crystal & symmetry & system & theory & remark & result & measured \\
\hline
Zr₄AuGe & P4/mcc & (101) face, 6.3 Å thick & SCAN+rVV10 & - & calculated bandgap energy 0.00 eV & - \\
Nb₅CuO₆ & Cm & closely spaced dopants & PBEsol & - & shortest Cu–Cu distance 2.644 Å & - \\
Sc₃AsS₂ & C2/m & - & HSE06 & - & K_0 102 GPa & - \\
Hg₂Zn₃S₄Se & I4̄m2 & (100) face, 3.9 Å thick & HSE06 & - & calculated direct band gap 2.688 eV & - \\
In₈P₃Sb₅ & P4mm & P-site Si (Si_P) (site 1 of 3), 1 out of 6 & r2SCAN & - & lattice parameter a 5.706 Å; unit-cell edge length c 13.01 Å; average distance from the dopant atom to the nearest neighboring atom 2.256 Å; volumetric strain based on volume per atom -0.405 % & - \\
Pd₃Ni₄Ge₄ & Imm2 & - & PBEsol & - & density of states N(E) averaged over approximately E_F ± 0.4 eV 0.435 states/eV per atom & - \\
SbTeBr & P3m1 & As substituting for Te, 1 in 9 & r2SCAN+rVV10 & doubtful: it includes the strain energy of another functional's geometry & energy of substitution 0.93 eV & - \\
gadolinium vanadate & I4₁/amd & Gd-site Ba (Ba_Gd), 1 out of 6 & PBEsol & doubtful & M_tot per cell 34.52 μ_B; largest single-site spin moment (m_max) 6.881 μ_B & - \\
Mn3WO6 & R3 & neutral Mn vacancy (site 2 of 3), 40-atom cell, from the pure elements & HSE06 & doubtful & formation energy E_f 3.38 eV & - \\
Mg₃CdSe₄ & P4̄3m & Se-site Sb (Sb_Se), 1 out of 16 & PBEsol & - & calculated maximum gap around the Fermi energy 1.194 eV; calculated E_LUMO − E_HOMO 0.000 eV & - \\
NiAgCu₄Al₂ & R3m & (112̄0) face, 6.2 Å thick & PBEsol & - & density of states N(E) averaged over approximately E_F ± 0.2 eV 0.419 states/eV per atom & - \\
Sr₂Ca₂Mg & I4/mmm & (110) face, 14.7 Å thick & LDA & - & work function φ 2.86 eV & - \\
VN & I41md & - & SevenNet-0 (machine-learned potential) & - & enthalpy of formation -1.06 eV/atom & VN (Fm-3m): formation enthalpy = -52 kcal/mol (298 K) \\
Ba₂TlNbO₆ & I4/m & - & HISS & - & calculated maximum gap around the Fermi energy 4.632 eV; calculated E_LUMO − E_HOMO 4.632 eV & - \\
Cs₂LaBiSe₄ & P2/m & - & HSE06 & - & enthalpy of formation -1.42 eV/atom & - \\
chalcopyrite CuGaTe2 & I-42d & Ti substituting for Cu, 1 in 8 & r2SCAN+D3(BJ)-ATM & doubtful: the moment doesn't fit the electron count, so bands are partly filled on this k-mesh & M_tot per cell 2.185 μ_B; largest single-site spin moment (m_max) 1.545 μ_B & - \\